First-principles data

r2SCAN-D4//ωB97X-D3(BJ) predicts that the gas-phase dissociative electron attachment e⁻ + AlClI → AlCl + I⁻ (remark: not checked against measurements) has a minimum energy thermochemically required for the reaction at 0 K of -1.09 eV.